crystal	symmetry	functional	room-temperature resistivity [uOhm cm]
Ru5GeSi4	P4/mmm, no. 123	DFT (r2SCAN)	5